DFT results

When C on Si's site next to C on Si's site in diamond cubic Si (Fd-3m) (net spin 0 μB at charge 0 and 1 μB at charge -1) is calculated with HSE06 hybrid DFT (remark: the spin is unsure; may be a broken-symmetry spin state; the pair isn't bound at some charges; such energies were too low in their lab check), the vertical emission energy if radiative (electron capture at charge 0) is 0.51 eV, the vertical photoionization energy (electron release from charge -1) is 0.68 eV, the vertical emission energy if radiative (hole capture at charge -1) is 0.46 eV and the vertical photoionization energy (hole release from charge 0) is 0.63 eV.
We ran r2SCAN meta-GGA on an O interstitial (O_i) in HfO2 (Pca21, orthorhombic) (net spin 0 μB at charge +2 and 1 μB at charge +1, in a metastable form at charge +1) (remark: a lower electronic state was found; one charge is never the lowest (negative U); such energies were too low in their lab check) and found that its vertical emission energy if radiative (electron capture at charge +2) is 0.83 eV and its vertical photoionization energy (hole release from charge +2) is 4.11 eV.
When a substitutional Sb impurity at the Hf site (Sb_Hf) in ordered Hf0.5Zr0.5O2 (Pc, monoclinic) (net spin 1 μB at charge 0 and 0 μB at charge -1) is calculated with HSE06 hybrid DFT (remark: one charge is never the lowest (negative U); the host also self-traps holes; such energies were too low in their lab check), the vertical emission energy if radiative (hole capture at charge -1) is 1.77 eV and the vertical photoionization energy (hole release from charge 0) is 4.09 eV.
We ran DD-r2SCAN on a substitutional Cr impurity at the La site (Cr_La) in hexagonal La2O3 (P-3m1, trigonal) (net spin 1 μB at charge +2 and 2 μB at charge +1) (remark: such values missed their lab check) and found that its vertical emission energy if radiative (electron capture at charge +2) is 3.21 eV and its vertical photoionization energy (electron release from charge +1) is 5.77 eV.